Calculated properties

1. BAs (F-43m) with S on 6.25% of the As sites (2.3×10²¹ cm⁻³), periodic array of neutral dopants, at the undoped r2SCAN lattice, no spin-orbit coupling: LAK on r2SCAN geometries (remark: not checked against measurements) number of free electrons per dopant 1
2. heavily Zr-doped α-Ga2O3 (R-3c), [Zr] = 6.5×10²⁰ cm⁻³ (1.56% of Ga sites), periodic neutral impurities, r2SCAN lattice of the undoped host, spin-orbit coupling neglected: r²SCAN (remark: not checked against measurements) number of free electrons per dopant 1
3. crystalline GaSb (F-43m) containing 6.25 Se_Sb impurities per hundred Sb sites (1.1×10²¹ cm⁻³), without spin-orbit coupling, r2SCAN+rVV10 cell size and shape kept as before doping, periodically spaced neutral dopants: TASK on r2SCAN geometries (remark: not checked against measurements) number of free electrons per dopant 1
4. 2H-WSe2 (P63/mmc) with Br on 6.25% of the Se sites (2.0×10²¹ cm⁻³), bulk layered crystal, periodic array of neutral dopants, at the undoped r2SCAN+rVV10 lattice, no spin-orbit coupling: r2SCAN on r2SCAN+rVV10 geometries (remark: not checked against measurements) number of free electrons per dopant 1
5. ZnO:Sc (P6₃mc) with [Sc] = 5.9×10²⁰ cm⁻³ (1.39% of Zn sites), periodic neutral impurities, r2SCAN lattice of the undoped host, spin-orbit coupling neglected: r²SCAN (remark: not checked against measurements) number of free electrons per dopant 1
6. GaAlAs2 (P-4m2) with Si on 6.25% of the Al sites (6.8×10²⁰ cm⁻³), ordered alloy, periodic array of neutral dopants, at the undoped r2SCAN lattice, no spin-orbit coupling: TASK on r2SCAN geometries (remark: not checked against measurements) number of free electrons per dopant 1
7. MgZnO2 (space group 26, Pmc2₁) with an Sb concentration of 6.6×10²⁰ cm⁻³ on Mg sites (3.12% of them), ordered-alloy model without spin-orbit coupling, periodic arrangement of neutral dopant atoms, undoped bulk r2SCAN cell dimensions: TASK on r2SCAN geometries (remark: not checked against measurements; one dopant per cell can't show mixed charge states) number of free electrons per dopant 1
8. In2O3 (cubic, Ia-3) with a substitutional Ta content of 4.8×10²⁰/cm³ (1.56% of In lattice sites), periodic neutral impurity centers of point group 2, first coordination shell of 6 O, pristine r2SCAN lattice vectors, non-SOC calculation: TASK on r2SCAN geometries (remark: not checked against measurements; another form is close in energy, and other methods may prefer it) number of free electrons per dopant 2
9. Si3Ge (P-4m2) doped with bismuth to 1.9×10²⁰ cm⁻³ (0.521% of the silicon sites), ordered (non-random) alloy, ordered array of neutral dopants, site adjacent to 2 Si and 2 Ge atoms, undoped-host r2SCAN cell, site point group C2v, SOC off: r²SCAN (remark: not checked against measurements; another form is close in energy, and other methods may prefer it) number of free electrons per dopant 1
10. P42/mnm SnO2 containing 5.7×10²⁰ P atoms/cm³ in place of 2.08% of the Sn atoms, periodic neutral impurities, r2SCAN lattice of the undoped host, spin-orbit coupling neglected: r²SCAN (remark: not checked against measurements) number of free electrons per dopant 1
11. crystalline BP (F-43m) containing 3.12 Se_P impurities per hundred P sites (1.3×10²¹ cm⁻³), periodic neutral impurities, r2SCAN lattice of the undoped host, spin-orbit coupling neglected: LAK on r2SCAN geometries (remark: not checked against measurements) number of free electrons per dopant 1
12. InSb (F-43m) at a substitutional Si doping level of 2.3×10²⁰ cm⁻³ (In-site dopant fraction x = 1.56%), without spin-orbit coupling, r2SCAN+rVV10 cell size and shape kept as before doping, periodically spaced neutral dopants: TASK on r2SCAN geometries (remark: not checked against measurements) number of free electrons per dopant 1